Simulation summary

Crystal  Symmetry  Functional  Magnetic moment per atom [μ_B/atom]
trigonal CsLuMo₂O₈  P3̄m1  DFT (r2SCAN)  0.00